We ran RPBE on bulk diffusion of S in fcc Cu (remark: the same calculation in r2SCAN missed its lab check) and found that its migration barrier of the pair of substitutional S and a vacancy on Cu sites is 0.64 eV.
When S diffusion along the coincidence interface of Cu(111) with β-Si3N4(0001) (9:1 surface unit cells, twist angle 0°, in-plane strain in Si3N4 of -0.3% and -0.3%) is calculated with r2SCAN meta-GGA (remark: this method missed its lab check; an idealized interface), the migration barrier of the pair of substitutional S and a vacancy on Cu sites (along [-101]) is 1.80 eV and the migration barrier of the pair of substitutional S and a vacancy on Cu sites (along [1-21]) is 1.80 eV.